Calculations on gaseous NF2Br⁻ (doublet, in loosely held pieces, anion of: bromodifluoroamine) with ωB97X-D3(BJ) yield a minimum internuclear distance r_min(N–F) of 1.355 Å and a r(N-Br) of 3.161 Å. With ωB97X-D3(BJ), we obtain for gaseous N2F4⁻ (doublet, in loosely held pieces, anion of: tetrafluorohydrazine) a minimum internuclear distance r_min(N–F) of 1.392 Å and a separation between the nitrogen atoms of 1.252 Å.